Computed values

Formula, System, Theory, Remark, Energy of the segregated solute minus that of the solute on a substitutional site in bulk NiSi2 [eV]
substitutional Cl on Ni sites at the Σ11 (113)[1-10] symmetric tilt grain boundary of fluorite-type NiSi2, "solute at the most compressed Ni site of the GB, 1 atom per 0.72 nm²", r²SCAN, not checked against measurements; the solute relaxes over 1 Å off that site, -1.07